P21/c HfO₂ with 6.25% of the cations replaced by La and 6.25% by Nb, clamped to the polar phase's (001) plane at -2% biaxial strain, in its own lowest orientation, one quasi-random Hf28La2Nb2O64 cell by r2SCAN+rVV10 (remark: not checked against measurements) -> mean static permittivity (at fixed strain) 18.5, static permittivity normal to the film (at fixed strain, with its long axis along the film's normal and its twofold axis in the film's plane) 15.7, mean optical permittivity 4.73, lowest principal static permittivity (at fixed strain) 15.3, middle principal static permittivity (at fixed strain) 19.4, highest principal static permittivity (at fixed strain) 20.7
polar orthorhombic (Pca21) HfO2 with Sr on 6.25% of the cation sites and compensating vacancies on 3.12% of the O sites, (001) film at -2% biaxial strain, one quasi-random Hf30Sr2O62 cell by r2SCAN (remark: not checked against measurements) -> mean static permittivity (at fixed strain) 20.3, static permittivity normal to the film (at fixed strain) 22.3, mean optical permittivity 4.62, static permittivity along the long axis a (at fixed strain) 18.5, static permittivity along b (at fixed strain) 20.2, static permittivity along the polar axis c (at fixed strain) 22.3
Ca-doped monoclinic Hf₀.₅Zr₀.₅O₂ (P21/c) with Ca on 3.12% of cation sites and charge-compensating vacancies on 1.56% of O sites, clamped to the polar phase's (001) plane at 0% biaxial strain, in its own lowest orientation, one quasi-random Zr16Hf15CaO63 cell by r2SCAN+rVV10 (remark: not checked against measurements) -> mean static permittivity (at fixed strain) 18.3, static permittivity normal to the film (at fixed strain, with its long axis along the film's normal and its twofold axis in the film's plane) 15.5, mean optical permittivity 4.70, lowest principal static permittivity (at fixed strain) 15.1, middle principal static permittivity (at fixed strain) 19.7, highest principal static permittivity (at fixed strain) 20.2
P21/c-phase Hf₀.₅Zr₀.₅O₂ with 12.5% of cation sites Al, 6.25% of cation sites Ce and 3.12% of O sites vacant to compensate charge, stress-free, one quasi-random Hf13Zr13Al4Ce2O62 cell by PBEsol -> mean static permittivity (at fixed strain) 20.4, lowest principal static permittivity (at fixed strain) 17.4, middle principal static permittivity (at fixed strain) 20.4, highest principal static permittivity (at fixed strain) 23.3
Hf₀.₅Zr₀.₅O₂ in the monoclinic P21/c structure, Mg content 3.12% of cation sites, oxygen-vacancy content 1.56% compensating and 3.12% uncompensated, per oxygen site, stress-free, one quasi-random Zr16Hf15MgO61 cell by r2SCAN+rVV10 (remark: not checked against measurements) -> mean static permittivity (at fixed strain) 18.6, mean optical permittivity 5.17, lowest principal static permittivity (at fixed strain) 15.3, middle principal static permittivity (at fixed strain) 19.3, highest principal static permittivity (at fixed strain) 21.3
polar orthorhombic (Pca21) ZrO2 with Al on 6.25% of the cation sites and F on 3.12% of the anion sites, stress-free, one quasi-random Zr30Al2O62F2 cell by HSE06 -> mean static permittivity (at fixed strain) 25.1, static permittivity along the long axis a (at fixed strain) 20.3, static permittivity along b (at fixed strain) 26.9, static permittivity along the polar axis c (at fixed strain) 28.1
perovskite modification of CaZrO₃, (001) film at -1% biaxial strain, space group P21/m, pseudocubic axes a ≤ b, single domain at 0 K and fixed strain by LDA (remark: not checked against measurements) -> mean static permittivity 32.9, static permittivity normal to the film 30.3, static permittivity along a 23.9, static permittivity along b 44.6, static permittivity along c 30.3
La/Nb co-doped tetragonal ZrO₂ (P42/nmc) with 3.12% La and 3.12% Nb on the cation sites, stress-free, one quasi-random Zr30LaNbO64 cell by PBEsol (remark: the same calculation in r2SCAN+rVV10 missed its lab check) -> mean static permittivity (at fixed strain) 53.1, lowest principal static permittivity (at fixed strain) 20.7, middle principal static permittivity (at fixed strain) 64.9, highest principal static permittivity (at fixed strain) 73.7
4-formula-unit SrTiO₃ perovskite supercell with 1 Zr substituted for Ti, (001) film at +3% biaxial strain, space group P1, pseudocubic axes a ≤ b, single domain at 0 K and fixed strain by PBEsol (remark: the same calculation in r2SCAN+rVV10 missed its lab check; a very soft mode makes the permittivity uncertain normal to the film; for one orientation of the dopants; the cell is polar, so this may be a frozen ferroelectric's response; omits the quantum motion that keeps real SrTiO3 non-polar) -> mean static permittivity 76.5, static permittivity normal to the film 124, static permittivity along a 51.4, static permittivity along b 54.3, static permittivity along c 124
polar orthorhombic (Pca21) ZrO2 with Se on 1.56% of the anion sites, stress-free, Zr32O63Se cell by PBEsol -> mean static permittivity (at fixed strain) 27.1, static permittivity along the long axis a (at fixed strain) 23.5, static permittivity along b (at fixed strain) 29.9, static permittivity along the polar axis c (at fixed strain) 28.0
monoclinic (P21/c) HfO2 with Al on 6.25% of the cation sites, Sc on 6.25% of the cation sites and compensating vacancies on 3.12% of the O sites, stress-free, one quasi-random Hf28Al2Sc2O62 cell by r2SCAN -> mean static permittivity (at fixed strain) 18.0, lowest principal static permittivity (at fixed strain) 15.3, middle principal static permittivity (at fixed strain) 18.4, highest principal static permittivity (at fixed strain) 20.2
Ge-doped tetragonal Hf₀.₅Zr₀.₅O₂ (P42/nmc) with 6.25% of the cation sites substituted, clamped to the polar phase's (001) plane at 0% biaxial strain, in its own lowest orientation, one quasi-random Hf15Zr15Ge2O64 cell by LDA (remark: the same calculation in r2SCAN+rVV10 missed its lab check; the tetragonal cell is distorted, and is tetragonal only on average; functionals disagree widely) -> mean static permittivity (at fixed strain) 36.0, static permittivity normal to the film (at fixed strain, with its fourfold axis in the film's plane) 41.1, lowest principal static permittivity (at fixed strain) 19.0, middle principal static permittivity (at fixed strain) 38.5, highest principal static permittivity (at fixed strain) 50.4